Calculated properties

the aqueous equilibrium [Hg(C2H7NO)(H2O)3]²⁺ ⇌ [Hg(C2H7NO)(OH)]⁺ + 2 H2O + H⁺, ligand, in any protonation state: ethanolamine by PBE0-D3(BJ)/SMD//B3LYP-D4 with no outer waters and a literature proton hydration energy (remark: the same calculation in ωB97M-V/SMD missed its lab check; the method's mean absolute error on like measurements is 4.1 log units) -> negative base-10 logarithm of the acid dissociation constant at 25 °C -4.8
gaseous SbEt2, name: diethylantimony by binary-encounter-Bethe (BEB) theory on G0W0 levels//ωB97X-D3(BJ) (remark: not checked against measurements) -> total cross section for ionization by electron impact at 50 eV 17.3 Å², total cross section for ionization by electron impact at 70 eV 17.6 Å², total cross section for ionization by electron impact at 100 eV 16.6 Å², total cross section for ionization by electron impact at 200 eV 12.6 Å², total cross section for ionization by electron impact at 500 eV 7.14 Å², total cross section for ionization by electron impact at 1000 eV 4.26 Å²
baddeleyite-type hafnium oxide, substitutional titanium impurity at the hafnium site complexed with a nitrogen interstitial, net magnetization 0 μB (q = +3), 1 μB (q = +2), metastable geometry for q = +2 by HSE06 (remark: it has rearranged away from the named sites; such energies were too low in their lab check) -> vertical emission energy for radiative electron capture at charge state +3 1.44 eV, vertical absorption energy for exciting an electron from the defect at charge +2 to the conduction band 3.58 eV
β-Si3N4(0001) with 6.0 NH2 and 6.0 NH per nm², reaction N-SiH(NMe2)2* + NH2 → N-SiH(NMe2)(NMeCH2)* + NH3 (hydrogen abstraction by a radical; following N-H* + SiH(NMe2)3 → N-SiH(NMe2)2* + HNMe2; the grafted Si is bonded to one NH of the surface), 1.50 nm² cell by RPBE//r2SCAN+rVV10 (remark: not checked against measurements) -> reaction energy from separated reactants to separated products -0.80 eV, reaction energy from isolated reactants to adsorbed products (before desorption) -0.81 eV, ΔE_des (gaseous product) 0.01 eV
the gas-phase ligand exchange Hf(C2H5)Cl3 + Zn(C2H5)2 → Hf(C2H5)2Cl2 + Zn(C2H5)Cl by r2SCAN-D4//ωB97X-D3(BJ) (remark: not checked against measurements; the saddle lies below the separated products; a lower saddle may exist; part of the path wasn't followed, so the barrier may be higher) -> enthalpy of the singlet transition state relative to the separated reactants at 298 K -2.0 kJ mol⁻¹
hydroxylated anatase TiO2(001), with 4.7 terminal OH per nm², F atom (bonded to Hf, and to Ti of the surface; one of 3 alike) of intact adsorbed HfF4, coverage 0.78 per nm² by PBEsol ΔSCF on r2SCAN+rVV10 geometries (remark: its lab check passed, but had no case like this; the real surface's full reconstruction is left out) -> EB(F 1s) (adsorbate-free surface E_vac = 0, calibrated to one experimental line) 690.31 eV
amorphous In-Ga-Zn oxide (In:Ga:Zn = 3:1:1), O atom (neighbours In at 2.15 Å (which has 5 O), In at 2.17 Å (5 O), In at 2.27 Å (6 O), In at 2.38 Å (6 O); 2.65 Å from the defect) at an O vacancy (charge +2; the missing O was bonded to 4 In; nearest metals In at 2.2 Å, In at 2.4 Å, In at 2.5 Å, In at 2.8 Å and Zn at 3.3 Å), 1 eV broadening, energy scale calibrated to ZnO's measured peak by LAK with a full core hole on r2SCAN geometries (remark: such values missed their lab check; a learned potential made the glass; includes a lasting rearrangement of the glass) -> O K-edge XANES onset energy at σ = 0.25 Mb 531.40 eV, centroid energy of the O K-edge absorption spectrum between 528 and 548 eV 537.79 eV, 1st peak energy in O K-XANES (of 3 peaks) 534.0 eV, E_peak (O K-edge XAS, 2nd of 3 peaks) 536.9 eV, position of the 3rd of 3 oxygen K-edge X-ray absorption peaks 538.7 eV
ordered Hf₀.₅Zr₀.₅O₂ (Pc), substitutional aluminum impurity at the zirconium site complexed with a substitutional nitrogen impurity at the oxygen site, polar orthorhombic phase, Hf and Zr in alternate (001) planes, charge +1, spin 1/2, on the O site with 1 Hf and 2 Zr at a mean 2.11 Å, about C1 symmetry, nucleus: Zr with 7 O at 2.09 to 2.31 Å, 3.13 Å from the atom with the most spin by DD-PBE0 on HSE06 geometries -> ⁹¹Zr quadrupole coupling constant CQ 23.6 MHz, net unpaired spin inside the atomic Voronoi polyhedron 0.008 electrons
gaseous WCl5(thf), name: pentachloro(tetrahydrofuran)tungsten by ωB97M-V//ωB97X-D3(BJ) -> change in cation energy upon geometry optimization from the neutral structure -0.19 eV, energy of the optimised anion relative to the vertically formed anion -0.27 eV
C-type yttrium oxide, substitutional iron impurity at the yttrium site, at the Y site with 6 O neighbors (average distance 2.28 Å), spin moment 4 μB in the +1 charge state and 5 μB in the 0 charge state by HSE06 -> (+/0) charge transition level above the VBM 0.91 eV, (+/0) charge transition level below the CBM 4.75 eV
Rh(acac)(cod) adsorbed on Rh(111) precovered with 5.7 CO per nm², 1.57 nm² cell, acac: acetylacetonate, cod: 1,5-cyclooctadiene by rev-vdW-DF2 (remark: this method missed its lab check on clean surfaces) -> Ead (negative = bound) -2.85 eV, ΔE_ads relative to the clean surface (positive = weaker adsorption) -0.17 eV
otherwise H-covered Si(110), band of the Ge-C stretch of CH3 bonded to Ge (one mode per cell) at the reacting site before the step CH3* + H* → CH4(g) (at two bonded surface atoms (Ge-CH3 and Ge-H)), 1.3 nm² cell by PBEsol (remark: not checked against measurements) -> out-of-plane IR intensity per cell 1.9 km/mol
first transition state in the aqueous oxidation of the Si-H bond of Si(SiH3)(OH)2-H (a cluster model of silicon) by H2O2 with F⁻, 3 further explicit waters, etchant at 1 mol/L, its parts already together, multistep oxidation; at this point: Si-O forms and 2 H transfers by B3LYP-D4/C-PCM -> interatomic distance r(Si-H) for the bond to the departing group 1.488 Å, magnitude of the imaginary vibrational frequency 85 1/cm, interatomic distance r(Si-O) for the developing bond 2.717 Å, entering group–reaction centre–leaving group angle 78 °
hydroxylated α-Al₂O₃(0001) surface with 15.3 bridging OH groups per nm², band of the bend of OH bonded to two Al (the highest in wavenumber of 3 such; one mode per cell) at the reacting site before the step O-H* + SiPh(OMe)3 → O-SiPh(OMe)2* + MeOH, A_cell = 1.4 nm² by PBEsol (remark: not checked against measurements; rough, from few k-points) -> per-cell infrared absorption intensity summed over x and y in the surface plane 37 km/mol
polar orthorhombic (Pca21) HfO2 with Li on 6.25% of the cation sites and compensating vacancies on 4.69% of the O sites, stress-free, one quasi-random Hf30Li2O61 cell, lowest unconstrained path found for polarization reversal in 32 formula units by LDA (remark: not checked against measurements) -> ferroelectric switching barrier 13.6 meV per formula unit
SiH₃ adsorbate on Si-terminated CoSi₂(111) bearing 9.0 Cl atoms nm⁻², lateral cell area: 1.12 nm² by rev-vdW-DF2 (remark: the layer rearranges into a higher form than its reference, and a lower one may exist; may include a further rebuilding of the surface) -> minimum bond length from adsorbed-species silicon to surface cobalt 2.38 Å, minimum Si-Si bond length between adsorbate and surface 2.92 Å, intra-adsorbate Si–H bond length 1.50 Å